Calculated properties

AgAl5Te8 in No. 216 was studied in PBE, where its calculated E_gap equals 0.0 eV.
Within PBE, V2Ag4GaSi in R-3m (on the lattice of Mn2Ag4GaSi) is found to have a nearest-neighbor distance averaged over all atoms of 2.762 Å and an average distance from the V site to its 8 nearest neighbors of 2.773 Å.
Within PBE, SnMgSeTe in No. 156 is found to have a m_e* of 0.22 m_0.
Within rev-vdW-DF2, In2TeSe in Cm (+2.25% shear strain between [001] and [010]) is found to have an energy relative to the unstrained structure of 0.977 meV/atom and a shear component of the stress tensor of 0.420 GPa.